Simulation summary

At the r²SCAN level, Cu₃AgZn₂ in C2/m shows a colour parameter L* of 90, an a* (CIELAB colour) of 7, a CIELAB b* of 24 and a chroma C* of 25.

At the r²SCAN+U level, Cu₂Ge₃O₈ in C2/m shows a mean atomic spin moment of copper including its induced spin density of 1 μB.

According to r²SCAN, wolframite-type MgWO₄ in P2/c has a density of states effective mass for electrons of 2.8 m_0, a Nc at 300 K of 1.2e+20 cm^-3, an energy separation to the next conduction band of 0.32 eV, an effective mass of holes of 3.4 m_0, a mdh* of 7.3 m_0 and an effective density of states in the valence band at 300 K of 4.9e+20 cm^-3.

According to r²SCAN, Ba₄ZnIn₃ in P4/mmm has an optical dielectric constant (real part, 633 nm) of -9.6 and an optical dielectric constant (imaginary part, 633 nm) of 15.